We ran hybrid DFT (HSE06) on SrSi2O5 (space group Cmce) and found that its calculated lowest direct bandgap is 6.30 eV, its ρ_calc is 4.52 g/cm³ and its decomposition energy (negative if stable) is 151 meV per atom.
When Bi2Mg4O9 (space group P-3c1) is calculated with hybrid DFT (HSE06), the calculated lowest direct bandgap is 2.89 eV and the calculated E_g (with SOC) is 2.90 eV.